{"compound": "Zr3N2", "space_group": "R-3c, rhombohedral", "method": "r2SCAN", "bulk modulus B0 [GPa]": 206}
{"compound": "β′-TaRu (101) on tetragonal Bi2OS2 (001)", "method": "r2SCAN+rVV10 with HSE06 band edges", "remark": "this method failed a lab check: a barrier's change between two metals on one substrate", "Schottky barrier height for holes [eV]": 1.40}